{"compound": "amorphous In-Ga mixed oxide with a molar In-to-Ga ratio of 1:2", "system": "In atom (neighbours O at 2.12, 2.14, 2.15 and 2.31 Å; nearest metal Ga at 3.00 Å; 2.0 Å from the defect) with the most spin in its sphere at an O vacancy (charge +1; the missing O was bonded to 1 In and 3 Ga; nearest metals In at 2.0 Å, Ga at 2.1 Å, Ga at 2.2 Å, Ga at 2.4 Å and Ga at 3.1 Å)", "method": "LAK on r2SCAN geometries", "remark": "not checked against measurements; a learned potential made the glass; the isotropic part lacks core polarization; this form is never the stable one in HSE06", "a_iso(¹¹⁵In) [MHz]": 4954, "¹¹⁵In hyperfine interaction along the principal axis of weakest coupling [MHz]": 4879, "A_mid(¹¹⁵In) (hyperfine principal value of intermediate magnitude) [MHz]": 4885, "strongest principal hyperfine coupling to the indium-115 nucleus [MHz]": 5097}